* bare Mo(110), reaction Mo(cht)(CO)3 → Mo(cht)(CO)2* + CO* (Mo(cht)(CO)3 = tricarbonyl(cycloheptatriene)molybdenum) at a full inhibitor layer of butanethiol (bound by BuSH → C4H9S* + ½ H2; 5.9 per nm²), 1.54 nm² cell, gas at 10 Pa: transition-state theory on rev-vdW-DF2//r²SCAN+rVV10 (remark: not checked against measurements; from a constrained structure, not a true saddle; the inhibitors move aside, over an unknown barrier; the top may be a constrained point on the way into the layer; with estimated vibrations) log10 of the rate constant of the reaction from the adsorbed state in s⁻¹ (250 °C) -48.4
* amorphous HfO₂ with 6.7 OH per 100 Å² of surface, reaction [C4H9S]* + Hf(NMe2)4 → NMe2* + [C4H9S]Hf(NMe2)3 (Hf(NMe2)4 = tetrakis(dimethylamido)hafnium) at a full inhibitor layer of butanethiol (bound by BuSH + OH* → C4H9S* + H2O; 3.3 per nm²), less one molecule per cell,, in-plane cell area 1.19 nm², pressure of the gas 10 Pa: transition-state theory on optB88-vdW//r²SCAN+rVV10 (remark: not checked against measurements; from a constrained structure, not a true saddle; one patch of a glass that a learned potential made; the products lie above the transition state; the top may be a constrained point on the way into the layer; with estimated vibrations) log10 of the rate constant of the reaction from the adsorbed state in s⁻¹ (250 °C) 9.6
* α-cristobalite SiO₂(101) at a coverage of 4.9 Cl nm⁻², reaction SiMe3(NMe2) → SiMe3* + NMe2* (opening one of the surface's Si-O bonds; SiMe3(NMe2) = (dimethylamino)trimethylsilane), in-plane cell area 1.63 nm², pressure of the gas 10 Pa: transition-state theory on HSE06-D3(BJ)//r²SCAN+rVV10 (remark: r2SCAN+rVV10 missed its lab check on sticking probabilities; with estimated vibrations) log10 of the rate constant of the reaction from the adsorbed state in s⁻¹ (250 °C) -18.9
* amorphous WO3 with 4.1 OH per nm² (a model of tungsten's native oxide), reaction butanal → butanal* (bound by its C and its O), 1.46 nm² cell, gas at 10 Pa: transition-state theory on HSE06-D3(BJ)//r²SCAN+rVV10 (remark: r2SCAN+rVV10 missed its lab check on sticking probabilities; a higher saddle may lie on the way; an unconfirmed saddle; from a constrained structure, not a true saddle; one patch of a glass that a learned potential made; with estimated vibrations) log10 of the rate constant of the reaction from the adsorbed state in s⁻¹ (250 °C) 2.0
* a-Si₃N₄ surface bearing 4.3 NH₂ groups and 4.3 NH groups per nm², reaction N-H* + MoO2Cl2 → N-MoO2Cl* + HCl at a full inhibitor layer of acetylacetone (enol) (bound by Hacac + NH2* → C5H7O2* + NH3; 3.4 per nm²), in-plane cell area 1.16 nm², pressure of the gas 10 Pa: transition-state theory on optB88-vdW//r²SCAN+rVV10 (remark: not checked against measurements; from a constrained structure, not a true saddle; its edge-sharing tetrahedra may be unusually reactive; one patch of a glass that a learned potential made; the slab has a lower form; with estimated vibrations) log10 of the rate constant of the reaction from the adsorbed state in s⁻¹ (400 °C) -15.8
* bare Ru(0001), reaction CCTBA → Co2(CO)6* + C6H10* (CCTBA = dicobalt hexacarbonyl tert-butylacetylene), 1.01 nm² cell, gas at 10 Pa: transition-state theory on optB88-vdW//r²SCAN+rVV10 (remark: r2SCAN+rVV10 missed its lab check on sticking probabilities; a higher saddle may lie on the way; crowded by its periodic images; the adsorbed molecule has a nearly broken bond; the saddle covers only part of the step; the saddle may be that of another motion; with estimated vibrations) log10 of the rate constant of the reaction from the adsorbed state in s⁻¹ (250 °C) 7.5
* amorphous Al₂O₃ with 7.2 OH per 100 Å² of surface, reaction O-H* + Hf(NMe2)4 → O-Hf(NMe2)3* + HNMe2 (Hf(NMe2)4 = tetrakis(dimethylamido)hafnium) at a full inhibitor layer of ethanol (bound by EtOH + OH* → C2H5O* + H2O; 5.4 per nm²), less one molecule per cell,, in-plane cell area 1.11 nm², pressure of the gas 10 Pa: transition-state theory on HSE06-D3(BJ)//r²SCAN+rVV10 (remark: not checked against measurements; from a constrained structure, not a true saddle; one patch of a glass that a learned potential made; the slab has a lower form; with estimated vibrations) log10 of the rate constant of the reaction from the adsorbed state in s⁻¹ (250 °C) -5.5
* amorphous Ta2O5 with 4.7 OH per nm², reaction O-[C5H13O2Si]* + Ru(EtCp)2 → O-Ru(EtCp)* + [C5H13O2Si]EtCp (Ru(EtCp)2 = bis(ethylcyclopentadienyl)ruthenium) at a full inhibitor layer of trimethoxy(propyl)silane (bound by Si(nPr)(OMe)3 + H* → SiC5H13O2* + CH4O; 1.6 per nm²), 1.27 nm² cell, gas at 10 Pa: transition-state theory on rev-vdW-DF2//r²SCAN+rVV10 (remark: not checked against measurements; a higher saddle may lie on the way; from a constrained structure, not a true saddle; one patch of a glass that a learned potential made; the products lie above the transition state; the slab has a lower form; with estimated vibrations) log10 of the rate constant of the reaction from the adsorbed state in s⁻¹ (250 °C) -28.5
* hydroxylated monoclinic ZrO2(-111), with 4.5 bridging OH per nm², reaction [C5H7O2]* + MoO2Cl2 → Cl* + [C5H7O2]MoO2Cl* at a full inhibitor layer of acetylacetone (enol) (bound by Hacac + OH* → C5H7O2* + H2O; 3.0 per nm²), 1.33 nm² cell, gas at 10 Pa: transition-state theory on rev-vdW-DF2//r²SCAN+rVV10 (remark: not checked against measurements; an unconfirmed saddle; with estimated vibrations) log10 of the rate constant of the reaction from the adsorbed state in s⁻¹ (400 °C) 6.0
* clean Cu(111) surface, reaction TaCl5 → TaCl4* + Cl* at a full inhibitor layer of butanethiol (bound by BuSH → C4H9S* + ½ H2; 6.1 per nm²), less one molecule per cell,, in-plane cell area 1.48 nm², pressure of the gas 10 Pa: transition-state theory on optB88-vdW//r²SCAN+rVV10 (remark: not checked against measurements; with estimated vibrations) log10 of the rate constant of the reaction from the adsorbed state in s⁻¹ (400 °C) 3.5
* bare W(110), reaction HfCl4 → HfCl3* + Cl* at a full inhibitor layer of diethyl disulfide (bound by Et2S2 → 2 C2H5S*; 2.7 per nm²), 1.48 nm² cell, gas at 10 Pa: transition-state theory on rev-vdW-DF2//r²SCAN+rVV10 (remark: not checked against measurements; from a constrained structure, not a true saddle; the inhibitors move aside, over an unknown barrier; the top may be a constrained point on the way into the layer; with estimated vibrations) log10 of the rate constant of the reaction from the adsorbed state in s⁻¹ (250 °C) 7.4
* clean TiN(100) surface, reaction Mo(PhEt)2 → Mo(PhEt)* + PhEt* (Mo(PhEt)2 = bis(ethylbenzene)molybdenum) at a full inhibitor layer of aniline (bound by aniline → C6H6N* + ½ H2; 4.5 per nm²), less one molecule per cell,, in-plane cell area 1.78 nm², pressure of the gas 10 Pa: transition-state theory on optB88-vdW//r²SCAN+rVV10 (remark: not checked against measurements; from a constrained structure, not a true saddle; with estimated vibrations) log10 of the rate constant of the reaction from the adsorbed state in s⁻¹ (250 °C) -37.8